| formula | system | theory | remark | result |
|---|---|---|---|---|
| protonolysis reaction SiCl(CH3)3(g) + CH3SH(g) → SiCl(CH3)2(SCH3)(g) + CH4(g) | - | r2SCAN-D4//ωB97X-D3(BJ) | - | reaction enthalpy at 298 K -63.5 kJ/mol |
| the gas-phase protolysis Rh(hfac)(CO)2 + (CH3)2NNH2 → Rh(CH3N(CH3)NH)(CO)2 + Hhfac | Hhfac: hexafluoroacetylacetone (enol), hfac: hexafluoroacetylacetonate | ωB97M-V//ωB97X-D3(BJ) | this method missed its lab check on transition metals' reaction enthalpies | reaction enthalpy at 298 K 73.8 kJ/mol; Gibbs energy of reaction at 100 °C and 1 bar 67.5 kJ/mol; Gibbs energy of reaction at 200 °C and 1 bar 65.8 kJ/mol; Gibbs energy of reaction at 300 °C and 1 bar 64.0 kJ/mol; Gibbs energy of reaction at 400 °C and 1 bar 62.1 kJ/mol |